According to HSE06, Si5C (I-4m2, tetragonal) (remark: doubtful: it includes the strain energy of another functional's geometry) has a formation energy of 0.25 eV per atom.

According to MS-PBEl, BaSiSe3 (C2/m) has a calculated band gap of 2.67 eV.

At the r2SCAN level, Zn4CdSe5 (R3m, rhombohedral) (-2.25% biaxial strain in the (0001) plane) shows a lowest optical phonon at the zone centre (negative if imaginary) of 29.59 cm⁻¹.

According to r2SCAN, CaNiGeSi2 (I4mm) has a density of states within about 0.2 eV of the Fermi level of 0.270 states/eV per atom.